Computed values

| Crystal | System | Functional | Result |
|---|---|---|---|
| gaseous SOCl2⁺ | doublet, cation of: thionyl chloride | ωB97X-D3(BJ) | q<sub>Hirshfeld</sub>(S) 0.58 e; q<sub>Hirshfeld</sub>(O) -0.07 e; Hirshfeld net atomic charge on each chlorine 0.25 e; S Hirshfeld spin population 0.34; O Hirshfeld spin population 0.32; Hirshfeld spin density on each chlorine atom 0.17 |
| gaseous SOI2⁺ | doublet, rearranged, cation of: diiodooxosulfur | ωB97X-D3(BJ) | q<sub>Hirshfeld</sub>(S) 0.46 e; q<sub>Hirshfeld</sub>(O) -0.16 e; Hirshfeld net atomic charge on each iodine 0.35 e; S Hirshfeld spin population 0.00; O Hirshfeld spin population -0.01; Hirshfeld spin density on each iodine atom 0.51 |
| gaseous SF5 | name: sulfur pentafluoride | ωB97X-D3(BJ) | q<sub>Hirshfeld</sub>(S) 0.54 e; lowest Hirshfeld partial charge on any F atom -0.12 e; maximum Hirshfeld partial charge among the F atoms -0.07 e; S Hirshfeld spin population 0.49; lowest Hirshfeld spin population on a single F atom -0.01; maximum Hirshfeld atomic spin population for F 0.13 |
| gaseous S(O)H | name: hydridooxosulfur | ωB97X-D3(BJ) | q<sub>Hirshfeld</sub>(S) 0.20 e; q<sub>Hirshfeld</sub>(O) -0.26 e; q<sub>Hirshfeld</sub>(H) 0.06 e; S Hirshfeld spin population 0.52; O Hirshfeld spin population 0.46; H Hirshfeld spin population 0.02 |
| gaseous S(OH)2 | name: dihydroxosulfur | ωB97X-D3(BJ) | q<sub>Hirshfeld</sub>(S) 0.11 e; Hirshfeld charge on each OH ligand -0.05 e |
| gaseous SH(OMe) | name: hydrido(methoxo)sulfur | ωB97X-D3(BJ) | q<sub>Hirshfeld</sub>(S) 0.03 e; Hirshfeld charge of the monatomic H ligand on the S center 0.06 e; total Hirshfeld charge of the OCH₃ ligand -0.08 e |
| gaseous S(OH)(OiPr)⁺ | doublet, cation of: hydroxo(isopropoxo)sulfur | ωB97X-D3(BJ) | q<sub>Hirshfeld</sub>(S) 0.55 e; Hirshfeld charge on the hydroxyl group 0.13 e; Hirshfeld (stockholder) charge of the isopropoxy moiety 0.32 e; S Hirshfeld spin population 0.63; Hirshfeld spin population of the OH ligand 0.16; Hirshfeld ρ<sub>spin</sub>(OiPr) 0.21 |
| gaseous SF5Cl⁺ | doublet, cation of: chloropentafluorosulfur | ωB97X-D3(BJ) | q<sub>Hirshfeld</sub>(S) 0.68 e; lowest Hirshfeld partial charge on any F atom 0.00 e; maximum Hirshfeld partial charge among the F atoms 0.04 e; q<sub>Hirshfeld</sub>(Cl) 0.27 e; S Hirshfeld spin population 0.00; Hirshfeld spin density on each fluorine atom 0.00 |
| gaseous SH⁺ | triplet, cation of: sulfanyl radical | ωB97X-D3(BJ) | q<sub>Hirshfeld</sub>(S) 0.81 e; q<sub>Hirshfeld</sub>(H) 0.19 e; S Hirshfeld spin population 1.95; H Hirshfeld spin population 0.05 |
| gaseous S(O)H2⁺ | doublet, cation of: dihydridooxosulfur | ωB97X-D3(BJ) | q<sub>Hirshfeld</sub>(S) 0.62 e; q<sub>Hirshfeld</sub>(O) 0.00 e; Hirshfeld net atomic charge on each hydrogen 0.19 e; S Hirshfeld spin population 0.29; O Hirshfeld spin population 0.63; Hirshfeld spin density on each hydrogen atom 0.04 |
| gaseous S(OH)(OEt)⁺ | doublet, cation of: ethoxo(hydroxo)sulfur | ωB97X-D3(BJ) | q<sub>Hirshfeld</sub>(S) 0.57 e; Hirshfeld charge on the hydroxyl group 0.15 e; Hirshfeld charge on the ethoxy ligand 0.28 e; S Hirshfeld spin population 0.63; Hirshfeld spin population of the OH ligand 0.16; Hirshfeld ρ<sub>spin</sub>(OEt) 0.21 |
| gaseous SF4Cl⁻ | singlet, anion of: chlorotetrafluorosulfur | ωB97X-D3(BJ) | q<sub>Hirshfeld</sub>(S) 0.40 e; lowest Hirshfeld partial charge on any F atom -0.26 e; maximum Hirshfeld partial charge among the F atoms -0.11 e; q<sub>Hirshfeld</sub>(Cl) -0.58 e |
| gaseous S(O)H2⁻ | doublet, in loosely held pieces, anion of: dihydridooxosulfur | ωB97X-D3(BJ) | q<sub>Hirshfeld</sub>(S) -0.73 e; q<sub>Hirshfeld</sub>(O) -0.31 e; lowest Hirshfeld partial charge on any H atom -0.03 e; maximum Hirshfeld partial charge among the H atoms 0.07 e; S Hirshfeld spin population 0.01; O Hirshfeld spin population 0.95 |